Calculated properties

LDA on r2SCAN+rVV10 geometries predicts that the short-circuited NiSi₂(111)/wz-Al₀.₈₆B₀.₁₄N(0001)/NiSi₂(111) heterostructure with each electrode terminated by its Si plane (film 8 cation layers thick, zigzag-chain ordering of the rarer cation, CaF2-type NiSi₂ coherently strained to the film, abrupt monodomain model) (remark: the same calculation in r2SCAN+rVV10 missed its lab check; the electrode is strained by up to 5.8%; an electrode reconstructed; includes any change in the interface's bonding) has a ΔΦ_B for electrons (P away from electrode − P toward electrode) of -0.59 eV.

LDA on r2SCAN+rVV10 geometries gives a short-circuited IrO₂(100)/Hf₀.₅Zr₀.₅O₂(001)/IrO₂(100) capacitor with a polar Pca2_1 film and O-terminated electrodes (8 cation planes thick, ordered alloy, rutile IrO2 strained to fit the film, abrupt single-domain model, polarization counted from cubic fluorite, with 1/2 N added for each outermost cation at its top interface, at the bottom electrode) (remark: the same calculation in r2SCAN+rVV10 missed its lab check; an electrode reconstructed; includes any change in the interface's bonding) a ΔΦ_B for electrons (P away from electrode − P toward electrode) of 1.81 eV.

spin-polarized r2SCAN+rVV10 on geometries relaxed without spin gives a shorted capacitor of polar (Pca21) Hf0.5Zr0.5O2 (001) between Ti-ended TiN(111) electrodes (8 cation planes thick, ordered alloy, rock-salt TiN strained to fit the film, abrupt single-domain model, polarization counted from cubic fluorite, with 1 O removed for each outermost cation at its top interface, at the bottom electrode) (remark: the same calculation in r2SCAN+rVV10 missed its lab check; a band edge is near the Fermi level in r2SCAN+rVV10, so carriers may spill into the film; electrons in the film probably pin an interface's barrier; includes any change in the interface's bonding) a ΔΦ_B for electrons (P away from electrode − P toward electrode) of 0.37 eV.

PBEsol on r2SCAN+rVV10 geometries predicts that an MFM capacitor at 0 V (ferroelectric: Pca21 Hf₀.₅Zr₀.₅O₂ (111), both electrodes: Ir (111)) (6 cation planes thick, ordered alloy, fcc Ir strained to fit the film, abrupt single-domain model, polarization counted from cubic fluorite, with 1 O added for each outermost cation at its top interface, at the bottom electrode) (remark: the same calculation in r2SCAN+rVV10 missed its lab check; includes any change in the interface's bonding) has a ΔΦ_B for electrons (P away from electrode − P toward electrode) of -0.12 eV.

LDA on r2SCAN+rVV10 geometries predicts that a shorted capacitor of polar (Pca21) Hf0.5Zr0.5O2 (001) between Mo(110) electrodes (8 cation planes thick, ordered alloy, bcc Mo strained to fit the film, abrupt single-domain model, polarization counted from cubic fluorite, with Sc in place of all the outermost cations and 1/2 O removed for each outermost cation at its top interface, at the bottom electrode) (remark: the same calculation in r2SCAN+rVV10 missed its lab check; includes any change in the interface's bonding) has a ΔΦ_B for electrons (P away from electrode − P toward electrode) of 0.00 eV.

RPBE on r2SCAN+rVV10 geometries gives a short-circuited ZrB₂(0001)/HfO₂(001)/ZrB₂(0001) capacitor with a polar Pca2_1 film and Zr-terminated electrodes (thickness 8 cation planes, AlB₂-structured ZrB₂ strained in plane to the ferroelectric, atomically sharp interfaces, monodomain, polarization with respect to the cubic fluorite phase) (remark: the same calculation in r2SCAN+rVV10 missed its lab check; includes any change in the interface's bonding) a ΔΦ_B for electrons (P away from electrode − P toward electrode) of 0.62 eV.

PBEsol with a finer k-mesh on r2SCAN+rVV10 geometries gives the short-circuited Pt(110)/Pca2_1-Hf₀.₅Zr₀.₅O₂(001)/Pt(110) heterostructure (single-domain ordered-alloy film of 8 cation layers, abrupt interfaces, fcc-Pt coherently strained to the film, cubic fluorite as the polarization reference) (remark: the same calculation in r2SCAN+rVV10 missed its lab check; the electrode is strained by up to 5.7%; an electrode reconstructed; includes any change in the interface's bonding) a ΔΦ_B for electrons (P away from electrode − P toward electrode) of -0.81 eV.

r2SCAN+rVV10 predicts that a polar orthorhombic HfO₂(001) thin film (space group Pca2_1) with silicon-terminated NiSi₂(001) top and bottom electrodes shorted together (8 cation layers thick, fluorite-type NiSi₂ strained to match the film, abrupt interfaces, single domain, polarization relative to cubic fluorite) (remark: this method missed its lab check; the electrode is strained by up to 6.7%; an electrode reconstructed; includes any change in the interface's bonding) has a ΔΦ_B for electrons (P away from electrode − P toward electrode) of 0.21 eV and a λ_eff of 0.017 angstrom.

LDA on r2SCAN+rVV10 geometries predicts that the short-circuited Ru(0001)/Pca2_1-ZrO₂(001)/Ru(0001) heterostructure (abrupt-interface single-domain slab with 8 cation planes, film lattice imposed in plane on hcp Ru, zero of polarization at cubic fluorite) (remark: the same calculation in r2SCAN+rVV10 missed its lab check; the electrode is strained by up to 5.5%; includes any change in the interface's bonding) has a ΔΦ_B for electrons (P away from electrode − P toward electrode) of -0.43 eV.

PBEsol with a finer k-mesh on r2SCAN+rVV10 geometries gives the short-circuited Hf(0001)/Pca2_1-ZrO₂(001)/Hf(0001) heterostructure (abrupt-interface single-domain slab with 8 cation planes, film lattice imposed in plane on hcp Hf, zero of polarization at cubic fluorite) (remark: the same calculation in r2SCAN+rVV10 missed its lab check; includes any change in the interface's bonding) a ΔΦ_B for electrons (P away from electrode − P toward electrode) of 0.15 eV.

LDA on r2SCAN+rVV10 geometries gives the short-circuited Ru(0001)/Pca2_1-HfO₂(111)/Ru(0001) heterostructure (6 cation planes thick, hcp Ru strained to fit the film, abrupt single-domain model, polarization counted from cubic fluorite, with 1/2 O removed for each outermost cation at its top interface, at the top electrode) (remark: the same calculation in r2SCAN+rVV10 missed its lab check; includes any change in the interface's bonding) a ΔΦ_B for electrons (P away from electrode − P toward electrode) of 0.08 eV.

PBEsol with a finer k-mesh on r2SCAN+rVV10 geometries predicts that a shorted capacitor of wurtzite Al0.67Sc0.33N (0001) between Mo(110) electrodes (8 cation planes thick, ordered alloy with zigzag chains of the rarer cation, bcc Mo strained to fit the film, single domain, with 1/3 F added for each outermost cation at its top interface, at the bottom electrode) (remark: the same calculation in r2SCAN+rVV10 missed its lab check; an interface reacted; includes any change in the interface's bonding) has a ΔΦ_B for electrons (P away from electrode − P toward electrode) of -0.34 eV.

PBEsol on r2SCAN+rVV10 geometries predicts that the short-circuited Ru(0001)/Pca2_1-Hf₀.₅Zr₀.₅O₂(111)/Ru(0001) heterostructure (6 cation planes thick, ordered alloy, hcp Ru strained to fit the film, abrupt single-domain model, polarization counted from cubic fluorite, with Sc in place of all the outermost cations and 1/2 O removed for each outermost cation at its top interface, at the top electrode) (remark: the same calculation in r2SCAN+rVV10 missed its lab check; includes any change in the interface's bonding) has a ΔΦ_B for electrons (P away from electrode − P toward electrode) of 0.04 eV.

PBEsol with a finer k-mesh on r2SCAN+rVV10 geometries gives an MFM capacitor at 0 V (ferroelectric: Pca21 Hf₀.₅Zr₀.₅O₂ (111), both electrodes: Rh (111)) (6 cation planes thick, ordered alloy, fcc Rh strained to fit the film, abrupt single-domain model, polarization counted from cubic fluorite, with 1/2 O removed for each outermost cation at its top interface, at the top electrode) (remark: the same calculation in r2SCAN+rVV10 missed its lab check; includes any change in the interface's bonding) a ΔΦ_B for electrons (P away from electrode − P toward electrode) of -0.09 eV.

LDA on r2SCAN+rVV10 geometries gives the short-circuited Mo(110)/Pca2_1-HfO₂(001)/Mo(110) heterostructure (8 cation planes thick, bcc Mo strained to fit the film, abrupt single-domain model, polarization counted from cubic fluorite, with 1/2 O added and 1/2 H added for each outermost cation at its top interface, at the bottom electrode) (remark: the same calculation in r2SCAN+rVV10 missed its lab check; includes any change in the interface's bonding) a ΔΦ_B for electrons (P away from electrode − P toward electrode) of -0.48 eV.

PBEsol on r2SCAN+rVV10 geometries predicts that a shorted capacitor of polar (Pca21) Hf0.5Zr0.5O2 (001) between VO2-ended SrVO3(001) electrodes (8 cation planes thick, ordered alloy, cubic perovskite SrVO3 strained to fit the film, abrupt single-domain model, polarization counted from cubic fluorite) (remark: the same calculation in r2SCAN+rVV10 missed its lab check; the electrode is strained by up to 6.8%; an electrode reconstructed; sensitive to spin; includes any change in the interface's bonding) has a ΔΦ_B for electrons (P away from electrode − P toward electrode) of -0.35 eV.

r2SCAN+rVV10 predicts that the short-circuited W(110)/Pca2_1-Hf₀.₅Zr₀.₅O₂(001)/W(110) heterostructure (8 cation planes thick, ordered alloy, bcc W strained to fit the film, abrupt single-domain model, polarization counted from cubic fluorite, with Ta in place of the metal of the electrode's first plane at its top interface, at the top electrode) (remark: this method missed its lab check; includes any change in the interface's bonding) has a ΔΦ_B for electrons (P away from electrode − P toward electrode) of -0.04 eV and a λ_eff of -0.003 angstrom.

RPBE on r2SCAN+rVV10 geometries predicts that the Pt(111)/w-Al₀.₆₇Sc₀.₃₃N(0001)/Pt(111) capacitor in short circuit (8 cation planes thick, ordered alloy with zigzag chains of the rarer cation, fcc Pt strained to fit the film, abrupt single-domain model, with W in place of the metal of the electrode's first plane at its top interface, at the top electrode) (remark: the same calculation in r2SCAN+rVV10 missed its lab check; an electrode reconstructed; includes any change in the interface's bonding) has a ΔΦ_B for electrons (P away from electrode − P toward electrode) of -0.79 eV.